Computed values

one Ti solute atom at a top-plane substitutional site of the Rh(211) stepped surface
functional: BEEF-vdW on rescaled rev-vdW-DF2 geometries
remark: the same calculation in rev-vdW-DF2 missed its lab check on pure metals
Ti_Rh defect formation energy with chemical potentials from solid Ti and solid Rh: -1.97 eV
energy of segregation from the corresponding site 4.5 Å deep to this site (negative if favorable): 0.24 eV

C_Ti in Ti5Si3(0001) (Si/Ti-terminated, site depth 0.2 Å), C relaxes off the site
functional: rev-vdW-DF2
remark: this method missed its lab check on pure metals
ΔE_sub for C replacing Ti, with μ(C) = E(CH4, gas) − 2 E(H2, gas) and μ(Ti) = E(solid Ti) per atom: 1.45 eV
energy of segregation from the corresponding site 5.1 Å deep to this site (negative if favorable): -1.79 eV

single N_Si defect 3.1 Å beneath the Si-terminated (111) surface of C54-TiSi2, axes a < b < c, N relaxes off the site
functional: r2SCAN+rVV10 on rescaled rev-vdW-DF2 geometries
remark: the same calculation in rev-vdW-DF2 missed its lab check on pure metals; the clean surface is partly reconstructed; a host atom moved far off its site
formation energy of substitutional N at the Si site relative to NH3(g) − 3/2 H2(g) and Si(s): 2.38 eV

Ta in place of one W atom 4.6 Å below the W(100) surface
functional: r2SCAN+rVV10 on rescaled rev-vdW-DF2 geometries
remark: the same calculation in rev-vdW-DF2 missed its lab check on pure metals
Ta_W defect formation energy with chemical potentials from solid Ta and solid W: -0.30 eV

nickel replacing one host atom in the outermost plane of the molybdenum (110) surface
functional: RPBE on rescaled rev-vdW-DF2 geometries
remark: the same calculation in rev-vdW-DF2 missed its lab check on pure metals
energy change on replacing one Mo with Ni (solid Mo and ferromagnetic solid Ni reservoirs): -0.06 eV
energy of segregation from the corresponding site 4.4 Å deep to this site (negative if favorable): -0.87 eV

Ag in place of one Co atom 4.3 Å below the Co/Si-terminated CoSi(100) surface
functional: rev-vdW-DF2
remark: this method missed its lab check on pure metals; the clean slab may be magnetic
E_sub (Ag from Ag(s), Co to FM Co(s)): 2.85 eV

I_Nb in NbSi2(10-12) (Si-terminated, site depth 0.7 Å), I relaxes off the site
functional: RPBE on rescaled rev-vdW-DF2 geometries
remark: the same calculation in rev-vdW-DF2 missed its lab check on pure metals; a host atom moved far off its site
formation energy of substitutional I on the Nb site relative to HI(g) − 1/2 H2(g) and Nb(s): 0.96 eV

one Sb atom replacing one Si atom 0.4 Å under the Si-terminated (021) face of ZrSi2, axes c < a < b
functional: r2SCAN+rVV10 on rescaled rev-vdW-DF2 geometries
remark: the same calculation in rev-vdW-DF2 missed its lab check on pure metals
formation energy of substitutional Sb at the Si site relative to SbH3(g) − 3/2 H2(g) and Si(s): -2.44 eV
energy of segregation from the corresponding site 5.3 Å deep to this site (negative if favorable): -1.50 eV